{"formula": "added fluorine atom in amorphous W₆₄B₂₀N₁₆", "case": "averaged over cells, excluding ZPE", "xc": "RPBE on rescaled r2SCAN geometries", "remark": "not checked against measurements; a most stable site has a host atom moved to another place, and a lower one may have been missed; a site's energy may be too low, if the glass itself settled; a cell of the glass isn't fully settled; a learned potential made the glass", "solution energy Es per dissolved atom at the energetically preferred site, from F₂ gas [eV]": -1.92}
{"formula": "added chlorine atom in amorphous Al₆₀Ti₄₀", "case": "in one cell, at the most stable site, with nearby atoms Ti 2.34, Ti 2.34, Ti 2.45, Ti 2.63, Al 2.66 Å away, without zero-point energy", "xc": "r2SCAN meta-GGA", "remark": "not checked against measurements; a most stable site has a host atom moved to another place, and a lower one may have been missed; a learned potential made the glass", "solution energy Es per dissolved atom at the energetically preferred site, from Cl₂ gas [eV]": -0.62}
{"formula": "added fluorine atom in amorphous Ta₅₀Si₂₀N₃₀", "case": "in one cell, at the most stable site, with nearby atoms Ta 2.07, Si 2.48, Ta 2.63 Å away, without zero-point energy", "xc": "PBEsol on rescaled r2SCAN geometries", "remark": "not checked against measurements; the glass itself settled at a site, which makes this unsure; a learned potential made the glass", "solution energy Es per dissolved atom at the energetically preferred site, from F₂ gas [eV]": -3.41}
{"formula": "added chlorine atom in amorphous Ir₄₅Ta₅₅", "case": "averaged over cells, excluding ZPE", "xc": "r2SCAN meta-GGA", "remark": "not checked against measurements; the glass itself settled at a site, which makes this unsure; a most stable site has a host atom moved to another place, and a lower one may have been missed; a site's energy may be too low, if the glass itself settled; a learned potential made the glass", "solution energy Es per dissolved atom at the energetically preferred site, from Cl₂ gas [eV]": 0.73}
{"formula": "an extra Ar atom in amorphous Ru50Ta50", "case": "in one cell, at the most stable site, with nearby atoms Ru 2.44, Ru 2.67, Ta 2.67, Ru 2.75, Ta 2.75, Ta 2.77 Å away, without zero-point energy", "xc": "r2SCAN meta-GGA", "remark": "not checked against measurements; a site's energy may be too low, if the glass itself settled; a most stable site has a host atom moved to another place, and a lower one may have been missed; a learned potential made the glass", "E_sol per atom at the most stable site, Ar gas reference [eV]": 6.21}
{"formula": "added carbon atom in amorphous Al₆₀Ti₄₀", "case": "averaged over cells, excluding ZPE", "xc": "r2SCAN meta-GGA", "remark": "not checked against measurements; a learned potential made the glass", "dissolution energy at the most stable site, per atom, with diamond as reference [eV]": -1.18}
{"formula": "an extra C atom in amorphous Ti47N33O20", "case": "mean over cells, without zero-point energy", "xc": "r2SCAN meta-GGA", "remark": "not checked against measurements; a site's energy may be too low, if the glass itself settled; a most stable site has a host atom moved to another place, and a lower one may have been missed; a learned potential made the glass", "dissolution energy at the most stable site, per atom, with diamond as reference [eV]": -1.21}
{"formula": "added argon atom in amorphous Ta₃₆Si₁₄N₅₀", "case": "in one cell, at the most stable site, with nearby atoms N 2.59, N 2.64, N 2.68, N 2.70, Ta 2.85, Si 2.87, N 2.88, N 2.90, Ta 2.93, N 2.95, Si 2.97, Ta 3.12, Ta 3.16, Ta 3.41 Å away, without zero-point energy", "xc": "PBEsol on rescaled r2SCAN geometries", "remark": "not checked against measurements; the glass itself settled at a site, which makes this unsure; a learned potential made the glass", "E_sol per atom at the most stable site, Ar gas reference [eV]": 2.70}
{"formula": "added fluorine atom in amorphous W₂C", "case": "in one cell, at the most stable site, with nearby atoms W 2.21, W 2.25, W 2.39, C 2.50, W 2.62, W 2.79 Å away, without zero-point energy", "xc": "PBEsol on rescaled r2SCAN geometries", "remark": "not checked against measurements; a most stable site has a host atom moved to another place, and a lower one may have been missed; a learned potential made the glass", "solution energy Es per dissolved atom at the energetically preferred site, from F₂ gas [eV]": -1.49}
{"formula": "added hydrogen atom in amorphous Ru₃₇Ta₃₇N₂₆", "case": "single-cell result, most stable binding site, local environment Ta 1.88, Ta 2.00, N 2.40 Å, without zero-point energy", "xc": "r2SCAN meta-GGA", "remark": "not checked against measurements; a learned potential made the glass", "solution energy Es per dissolved atom at the energetically preferred site, from H₂ gas [eV]": -0.44}
{"formula": "added nitrogen atom in amorphous W₆₄B₂₀N₁₆", "case": "single-cell result, most stable binding site, local environment W 2.00, 2.05, 2.12, 2.13, 2.23 Å, without zero-point energy", "xc": "RPBE on rescaled r2SCAN geometries", "remark": "not checked against measurements; a learned potential made the glass", "solution energy Es per dissolved atom at the energetically preferred site, from N₂ gas [eV]": -0.41}
{"formula": "added helium atom in amorphous MoN", "case": "in one cell, at the most stable site, with nearby atoms Mo 2.22, N 2.38, N 2.44, N 2.46, N 2.48, Mo 2.56 Å away, without zero-point energy", "xc": "PBEsol on rescaled r2SCAN geometries", "remark": "not checked against measurements; a learned potential made the glass", "E_sol per atom at the most stable site, He gas reference [eV]": 0.68}
{"formula": "added sulfur atom in amorphous Ti₄₂Si₈N₅₀", "case": "in one cell, at the most stable site, with nearby atoms Si 2.19, Ti 2.31, Ti 2.56 Å away, without zero-point energy", "xc": "r2SCAN meta-GGA", "remark": "not checked against measurements; a cell of the glass isn't fully settled; a most stable site has a host atom moved to another place, and a lower one may have been missed; a learned potential made the glass", "lowest site solution energy per atom referenced to gaseous S₂ in its triplet state [eV]": -2.66}
{"formula": "added oxygen atom in amorphous Cu₅₀Ta₅₀", "case": "averaged over cells, excluding ZPE", "xc": "PBEsol on rescaled r2SCAN geometries", "remark": "not checked against measurements; the glass itself settled at a site, which makes this unsure; a most stable site has a host atom moved to another place, and a lower one may have been missed; a learned potential made the glass", "lowest site solution energy per atom referenced to gaseous O₂ in its triplet state [eV]": -4.07}
{"formula": "added chlorine atom in amorphous Ru₃₇Ta₃₇N₂₆", "case": "in one cell, at the most stable site, with nearby atoms Ru 2.40, Ta 2.47, Ru 2.55, Ta 2.76, Ta 2.86, Ta 3.07, Ta 3.13 Å away, without zero-point energy", "xc": "RPBE on rescaled r2SCAN geometries", "remark": "not checked against measurements; a most stable site has a host atom moved to another place, and a lower one may have been missed; a learned potential made the glass", "solution energy Es per dissolved atom at the energetically preferred site, from Cl₂ gas [eV]": 0.94}
{"formula": "an extra O atom in amorphous Ti38B25N37", "case": "mean over cells, without zero-point energy", "xc": "PBEsol on rescaled r2SCAN geometries", "remark": "not checked against measurements; a cell of the glass isn't fully settled; a most stable site has a host atom moved to another place, and a lower one may have been missed; a site's energy may be too low, if the glass itself settled; a learned potential made the glass", "lowest site solution energy per atom referenced to gaseous O₂ in its triplet state [eV]": -4.56}
{"formula": "added fluorine atom in amorphous Ta₄N", "case": "1 cell, minimum-energy site, neighbor distances d(Ta) = 2.04, 2.35, 2.40 Å, excl. ZPE", "xc": "r2SCAN meta-GGA", "remark": "not checked against measurements; a learned potential made the glass", "solution energy Es per dissolved atom at the energetically preferred site, from F₂ gas [eV]": -3.53}
{"formula": "an extra Ar atom in amorphous Ta2N", "case": "in one cell, at the most stable site, with nearby atoms Ta 2.65, Ta 2.84, N 2.88, N 2.89, Ta 2.93, N 3.02, Ta 3.10, Ta 3.13, Ta 3.23 Å away, without zero-point energy", "xc": "PBEsol on rescaled r2SCAN geometries", "remark": "not checked against measurements; a site's energy may be too low, if the glass itself settled; a most stable site has a host atom moved to another place, and a lower one may have been missed; a learned potential made the glass", "E_sol per atom at the most stable site, Ar gas reference [eV]": 2.89}
{"formula": "added argon atom in amorphous MoN", "case": "averaged over cells, excluding ZPE", "xc": "r2SCAN meta-GGA", "remark": "not checked against measurements; the glass itself settled at a site, which makes this unsure; a most stable site has a host atom moved to another place, and a lower one may have been missed; a site's energy may be too low, if the glass itself settled; a learned potential made the glass", "E_sol per atom at the most stable site, Ar gas reference [eV]": 3.49}
{"formula": "added fluorine atom in amorphous Cu₅₀Ta₅₀", "case": "one simulated sample, most stable site, local environment of Ta at 2.11, 2.15, 2.24 and 2.57 Å, neglecting zero-point motion", "xc": "PBEsol on rescaled r2SCAN geometries", "remark": "not checked against measurements; a learned potential made the glass", "solution energy Es per dissolved atom at the energetically preferred site, from F₂ gas [eV]": -2.42}
{"formula": "an extra He atom in amorphous Ti35Al15N50", "case": "in one cell, at the most stable site, with nearby atoms N 2.40, N 2.44, N 2.47, Al 2.51, N 2.64, Al 2.73, N 2.73, Al 2.86, Ti 2.92, Ti 2.94, Ti 2.97, Ti 2.98, Ti 3.17, Ti 3.47, Ti 3.69 Å away, without zero-point energy", "xc": "RPBE on rescaled r2SCAN geometries", "remark": "not checked against measurements; the glass itself settled at a site, which makes this unsure; a learned potential made the glass", "E_sol per atom at the most stable site, He gas reference [eV]": 0.77}
{"formula": "an extra C atom in amorphous Ta50Si20N30", "case": "in one cell, at the most stable site, with nearby atoms Ta 2.16, Ta 2.19, Ta 2.21, Ta 2.21, Ta 2.26, Ta 2.76 Å away, without zero-point energy", "xc": "RPBE on rescaled r2SCAN geometries", "remark": "not checked against measurements; a cell of the glass isn't fully settled; a most stable site has a host atom moved to another place, and a lower one may have been missed; a learned potential made the glass", "dissolution energy at the most stable site, per atom, with diamond as reference [eV]": -0.52}
{"formula": "added oxygen atom in amorphous NbN", "case": "one simulated sample, most stable site, local environment of Nb at 2.16, 2.20, 2.25 and 2.33 Å, neglecting zero-point motion", "xc": "r2SCAN meta-GGA", "remark": "not checked against measurements; a learned potential made the glass", "lowest site solution energy per atom referenced to gaseous O₂ in its triplet state [eV]": -4.23}
{"formula": "added nitrogen atom in amorphous Ti₃₅Si₂₂N₄₃", "case": "in one cell, at the most stable site, with nearby atoms Si 1.75, Si 1.76, Si 1.77, Ti 2.26 Å away, without zero-point energy", "xc": "PBEsol on rescaled r2SCAN geometries", "remark": "not checked against measurements; a most stable site has a host atom moved to another place, and a lower one may have been missed; a learned potential made the glass", "solution energy Es per dissolved atom at the energetically preferred site, from N₂ gas [eV]": -2.00}